Calculations on GaIn2Ag3O6 (space group C2/m, no. 12) with LAK (remark: doubtful: it includes the strain energy of another functional's geometry) yield an E_mix (ref. AgInO2 and AgGaO2, both R-3m) of 14.29 meV/atom.

Calculations on NbAsS (space group Immm, no. 71) with PET-MAD-S 1.6 (machine-learned potential) yield a Hill-averaged shear modulus G_H of 67.63 GPa, a Young's modulus E in the Hill approximation of 169.7 GPa, a Poisson's ratio (Voigt–Reuss–Hill average) of 0.255, an aggregate compressional wave velocity V_P of 5.725 km/s, a transverse acoustic velocity v_T in polycrystalline form of 3.285 km/s and a θ_D from elastic constants of 417.2 K.

Calculations on SrMgAsO4F (space group C2/c) with r2SCAN (remark: doubtful) yield a reciprocal of the direction-averaged inverse hole effective mass of 4.311 mₑ.

Calculations on GaInZn4O7 (space group P63/mmc, no. 194) (+2.4% (0001) biaxial strain, out-of-plane dimension fixed) with DD-r2SCANH yield a calculated E_g^dir of 3.539 eV.

Calculations on Al2GaB2N5 (space group R3m, no. 160) with PET-MAD-S 1.6 (machine-learned potential) yield an elastic constant C44 of 122.7 GPa, a Poisson's ratio (Voigt–Reuss–Hill average) of 0.277, a hardness (Vickers, empirical estimate) of 19.26 GPa, an aggregate compressional wave velocity V_P of 10.07 km/s, a transverse acoustic velocity v_T in polycrystalline form of 5.596 km/s and a θ_D from elastic constants of 899.4 K.

Calculations on BiNa2KBr6 (space group R3, no. 146) with r2SCAN (remark: without LO-TO splitting) yield a highest-frequency Γ mode without LO–TO splitting of 166 1/cm.

Calculations on CoSc2Mg2 (space group I4/mmm, no. 139) with r2SCAN yield a total magnetic moment per atom of 0.22 μB per atom.

Calculations on Zn2SnBe2Te5 (space group Imm2, no. 44) with MACE-MPA-0 (machine-learned potential) yield a volume of 29.2 Å^3/atom.

With GFN1-xTB (tight binding), we obtain for NbSi3C4 (space group R3m, no. 160) a volume of 11.9 Å^3/atom.

With r2SCAN+rVV10, we obtain for LuNbO4 (space group Cmc21) a formation energy of -3.35 eV per atom.

With r2SCAN+D4, we obtain for Cl3F (space group Cmc21) a formation energy of -0.32 eV per atom.

Calculations on Au5Fe (space group Cmmm, no. 65) with r2SCAN yield a total magnetic moment per atom of 0.56 μB per atom.